Al2TeSe4 (I4/m), (110) surface, ending in half a plane of Te over Se by r²SCAN+rVV10 => unoccupied surface-state depth (E_c − E_ss) 0.30 eV, tensile surface stress τ averaged over in-plane directions 0.0 N/m
tetragonal Ca4SSb2 (I-42d), (110)-oriented surface, terminated by Ca (out of CaSb) over Ca, Sb (out of CaSb) and S by r²SCAN+rVV10 => unoccupied surface-state depth (E_c − E_ss) 0.74 eV, tensile surface stress τ averaged over in-plane directions 0.8 N/m
hexagonal barium monoxide (P6_3/mmc), (11-20)-oriented surface, terminated by BaO over BaO by r²SCAN+rVV10 => unoccupied surface-state depth (E_c − E_ss) 0.42 eV, tensile surface stress τ averaged over in-plane directions 0.9 N/m
monoclinic AsBeGeP (Cc), (010)-oriented surface, terminated by GeAs over BeP by r2SCAN => unoccupied surface-state depth (E_c − E_ss) 0.42 eV, tensile surface stress τ averaged over in-plane directions 0.6 N/m